First-principles data

When Cl at the Σ3 (112)[1-10] symmetric tilt grain boundary in fcc Ir (substituting for Ir 0.4 Å from the boundary plane, one solute atom per 0.72 nm²) is calculated with r2SCAN meta-GGA (remark: this method missed its lab check), the segregation energy from a substitutional site in bulk Ir (negative if bound) is -1.40 eV.